Simulation summary

[DD-PBE0 on HSE06 geometries] low quartz (silica), nearest-neighbor Ga_Si–N_O pair, charge 0, spin 1, about C1 symmetry, nucleus: O with 1 Si at 1.59 Å and 1 Ga at 1.77 Å, 2.8 Å from the atom with the most spin: isotropic ¹⁷O hyperfine coupling a = -7.07 MHz, axial ¹⁷O hyperfine coupling b (A∥ = a + 2b) = -3.09 MHz, quadrupole coupling eQVzz/h of ¹⁷O = -4.93 MHz, net spin on the atom (in its Voronoi cell) = 0.032 electrons